According to DFT-PBE, zinc-blende InSb has a Vickers hardness HV from an empirical formula of 2.940 GPa, a longitudinal wave speed cL in a polycrystal of 3.411 km/s, a transverse wave speed cT in a polycrystalline solid of 1.902 km/s and a Debye temperature ΘD from the average sound velocity of 190.1 K. In the lab, InSb (F-43m) shows a Knoop hardness of 223 kgf/mm² (zincblende, 300 K), a longitudinal speed of sound of 3.8 km/s, a transverse speed of sound of 1.91 km/s (293 K) and a Debye temperature of 200 K (calorimetric, limit at 0 K).